Simulation summary

r²SCAN+U+rVV10 predicts that Pb2NiF6 (lead nickel fluoride) (I4/mmm) has a ρ of 8.14 g/cm3 and a decomposition energy (negative if stable) of 7 meV atom⁻¹.
r²SCAN+rVV10 predicts that As2Ga2Se5Sr6 (R-3m) has a ρ of 4.75 g/cm3, a decomposition energy (negative if stable) of 34 meV atom⁻¹ and a cohesive energy per atom of 4.31 eV atom⁻¹.
r2SCAN gives the Ta-Nb-Ir compound TaNbIr (I4mm) a ρ of 15.36 g/cm3, a decomposition energy (negative if stable) of 243 meV atom⁻¹, a cohesive energy per atom of 7.50 eV atom⁻¹ and a DOS(EF) of 0.80 per eV per atom.
r²SCAN0 gives BiFMg16O31Si7 (R3m) a cell volume per atom of 9.6 Å3/atom.
HSE06 gives TlBiO3 (thallium bismuth oxide) (Pca2_1) a calculated direct band gap of 1.81 eV.
r²SCAN+rVV10 gives the (001) Cd2Hf2NaS8Sc surface (P222_1) a surface energy γ of 0.68 J/m².
r²SCAN+rVV10 predicts that Cu9GaMg2Sn4Te16 (P2) has an incompressibility of 52 GPa.
r²SCAN+rVV10 gives Y4C7 (yttrium carbide) (P2_1/c) a ρ of 4.62 g/cm3, a decomposition energy (negative if stable) of -31 meV atom⁻¹ and a cohesive energy per atom of 6.95 eV atom⁻¹.